Simulation summary

- Heusler TiNi2Ga (Fm-3m, no. 225): PBEsol DOS within ~0.2 eV of E_F 0.831 states/eV per atom, mean Fermi velocity ⟨v_F⟩ 2.852 10⁵ m/s, shear modulus (VRH average) 58.49 GPa, Hill Young's modulus E_H 158.8 GPa, C11 218.3 GPa, C12 168.9 GPa
- tetragonal intermetallic Ir8Ni (I4/mmm, no. 139), under uniaxial strain of -0.75% in the [100] direction: HSE06 DOS within ~0.2 eV of E_F 0.843 states/eV per atom, elastic strain energy 1.389 meV/atom, axial stress under uniaxial loading (tensile positive) -4.410 GPa
- Ni2Ge (P63/mmc), +1.6% uniaxial strain along [11-20]: PBEsol DOS within ~0.2 eV of E_F 0.608 states/eV per atom, elastic strain energy 1.446 meV/atom, axial stress under uniaxial loading (tensile positive) 2.578 GPa
- trigonal Bi1 Ga1 Se2 Te1 (P3m1, no. 156), (0001) plane strained biaxially by -0.8%: rev-vdW-DF2 DOS within ~0.2 eV of E_F 0.099 states/eV per atom
- tetragonal zirconium iridium nickel silicide Zr2IrNi3Si4 (P-4m2, no. 115): rVV10 DOS within ~0.2 eV of E_F 0.409 states/eV per atom
- cubic intermetallic CoPd (Pm-3m, no. 221), fixed CoNi cell: mBEEF DOS within ~0.2 eV of E_F 0.697 states/eV per atom, mean Fermi velocity ⟨v_F⟩ 5.028 10⁵ m/s, spin polarization P close to the Fermi level -77.86 %, maximum local spin moment 2.036 Bohr magnetons; vs expt.: unstrained CoPd (phase not stated): ordered moment 2 μB (for Co, neutron diffraction)
- tetragonal hafnium telluride HfTe3 (P4/nmm, no. 129): r2SCAN (remark: doubtful) DOS within ~0.2 eV of E_F 0.615 states/eV per atom
- Heusler MnCo2Ge, (111) plane strained biaxially by +2%: r2SCAN DOS within ~0.2 eV of E_F 0.346 states/eV per atom, mean Fermi velocity ⟨v_F⟩ 5.170 10⁵ m/s, spin polarization P close to the Fermi level 68.52 %, maximum local spin moment 3.303 Bohr magnetons, elastic strain energy 11.94 meV/atom, average in-plane stress (tensile positive) 8.198 GPa; vs expt.: unstrained MnCo2Ge (Fm-3m): ordered moment 3.61 μB (for Mn, spin moment, neutron scattering)
- tetragonal intermetallic Mn8Sn (I4/mmm, no. 139), under uniaxial strain of +2% in the [001] direction: r2SCAN+SOC DOS within ~0.2 eV of E_F 1.030 states/eV per atom
- hcp Fe: PBEsol DOS within ~0.2 eV of E_F 1.186 states/eV per atom, mean Fermi velocity ⟨v_F⟩ 3.676 10⁵ m/s
- Cd4SSe2Te (P4/mmm): PBEsol DOS within ~0.2 eV of E_F 0.201 states/eV per atom, shear modulus (VRH average) 30.86 GPa, Hill Young's modulus E_H 80.27 GPa, C11 107.8 GPa, C12 54.98 GPa, C13 41.00 GPa
- orthorhombic intermetallic V2Al5Fe (Cmmm, no. 65), P = 10 GPa: r2SCAN DOS within ~0.2 eV of E_F 0.300 states/eV per atom, spin polarization P close to the Fermi level -65.09 %, maximum local spin moment 2.780 Bohr magnetons
- AgFe2SbTe4 (I-42m): r2SCAN (remark: not the ground state) DOS within ~0.2 eV of E_F 0.752 states/eV per atom, spin polarization P close to the Fermi level -59.32 %, shear modulus (VRH average) 11.14 GPa, Hill Young's modulus E_H 29.51 GPa, C11 40.11 GPa, C12 24.63 GPa
- tetragonal intermetallic Hf5RhNi4 (P4/mmm, no. 123): r2SCAN-L DOS within ~0.2 eV of E_F 0.864 states/eV per atom
- Pb7Bi2 (P-31m), -2.4% biaxial strain in the (0001) plane, other dimensions held: MVS (remark: doubtful: the k-mesh, or the interpolation on it, may be too coarse) DOS within ~0.2 eV of E_F 0.615 states/eV per atom
- monoclinic cobalt nickel silicide CoNiSi2 (P21/m, no. 11): r2SCAN DOS within ~0.2 eV of E_F 0.219 states/eV per atom, spin polarization P close to the Fermi level -20.76 %, maximum local spin moment 0.580 Bohr magnetons